Calculated properties

crystal	symmetry	system	functional	remark	result
hexagonal SmRu₃B₂	P6/mmm	-	r²SCAN	doubtful: the cell isn't fully relaxed	DOS near E_F (about ±0.4 eV) 0.940 states/eV per atom; spin polarization near the Fermi level 46.94 %; largest atomic spin magnetic moment 5.411 μ_B
BeCd4Te5	Cm	Se substituting for Te (next to 1 Be), 1 in 15	r²SCAN	-	unit-cell edge length a 7.774 angstrom; lattice parameter b 22.47 angstrom; unit-cell parameter c 4.460 angstrom; d_avg (doped site to nearest atom) 2.236 angstrom; relative change in volume per atom -1.398 %
LaCuAlSi2	I-4m2	neutral La-on-Al antisite, 25-atom cell	r²SCAN	-	DOS near E_F (about ±0.4 eV) 0.369 states/eV per atom
hexagonal Fe₃Sn	-	Pt-on-Sn substitution (Pt_Sn), substitution level 1/6	HSE06	doubtful	total spin magnetic moment of the cell 54.45 μ_B
trigonal HfPtS₂Se₂	P3̄m1	Sb-on-Se substitution (Sb_Se), substitution level 1/8	rev-vdW-DF2	doubtful: the moment doesn't fit the electron count, so bands are partly filled on this k-mesh	total spin magnetic moment of the cell 0.881 μ_B; largest atomic spin magnetic moment 0.229 μ_B
LaPtGe2	P21/m	neutral Pt vacancy, 32-atom cell	r²SCAN	-	DOS near E_F (about ±0.4 eV) 0.394 states/eV per atom
1T-SnSe₂	P3̄m1	Mo-on-Sn substitution (Mo_Sn), substitution level 1/9	PET-OMat-S (machine-learned potential)	doubtful: it includes the strain energy of another functional's geometry	substitutional energy 0.3 eV
monoclinic Cu₈LiZn₅	C2/m	-	r²SCAN+D3(BJ)	-	computed band gap 0.0 eV
rhombohedral Ca₂AgO₆I	R3	Pt-on-Ag substitution (Pt_Ag), substitution level 1/4	WC	-	total spin magnetic moment of the cell 1 μ_B; largest atomic spin magnetic moment 0.574 μ_B
Y₅RuCu₄	-	(110)-cut slab, thickness ≈ 7 Å, Pd substituted for the outermost Cu	PBEsol	-	workfunction 3.5 eV
rhombohedral Ca₃GeN₃	R3̄	-	PBEsol	doubtful	static dielectric constant κ 15
Ta2Si	I4/mcm	Sn substituting for Si, 1 in 8	r²SCAN	-	substitutional energy 3.1 eV